r2SCAN+U run on Na3SrFe2(PO4)3 [R-3c] finished: formation enthalpy = -2.5 eV atom⁻¹
DFT (r2SCAN) run on AcTaO4 [I41/a] finished: calculated bandgap energy = 5.6 eV
DFT (PBEsol) run on cubic Ac2MgIn(111) slab [Fm-3m, No. 225] finished: workfunction = 3.1 eV
DFT (r2SCAN) run on hexagonal Sc2MoC2N [P6_3/mmc, No. 194] finished: elastic shear modulus = 119 GPa, E-modulus = 307 GPa
DD-RSH-CAM with spin-orbit coupling run on tetragonal LiCu2VSe4 [P-42m, No. 111] finished: calculated energy by which the lowest direct gap exceeds the band gap with the DD-RSH-CAM functional = 0.11 eV
DFT (r2SCAN) run on RaAg2GeO4 [I222] finished: elastic shear modulus = 28 GPa, E-modulus = 74 GPa
DFT (r2SCAN) run on triclinic InPSe2S2 [P1, No. 1] finished: clamped-ion permittivity ε∞ computed with the r2SCAN functional = 5.97
G0W0 from r2SCAN, with spin-orbit coupling where it matters, at 300 K run on cubic Sc2SnS4 [Fd-3m, No. 227], start: r²SCAN, carriers: holes finished: DOS mass of holes mdh from G0W0 quasiparticle bands = 4.92 mₑ
DD-r2SCANH with spin-orbit coupling run on monoclinic ZnGa2Te2Se2 [C2, No. 5] finished: difference between the lowest direct and fundamental band gaps (E_dir − Eg) in DD-r2SCANH = 0.18 eV
r2SCAN+rVV10 run on rhombohedral NdTh [R-3m, No. 166] (remark: 4f moments left out) finished: magnetization M = 0.0 μB/atom
DFT (r2SCAN) run on monoclinic KMoF4 [P2_1/c, No. 14] finished: mass density = 3.71 g/cm3, signed distance to the hull of all other phases (positive above) = 12 meV per atom, cohesive energy of the solid = 4.47 eV atom⁻¹
r2SCAN+rVV10 run on CdZn3Se4 [P21] finished: elastic shear modulus = 24 GPa, E-modulus = 65 GPa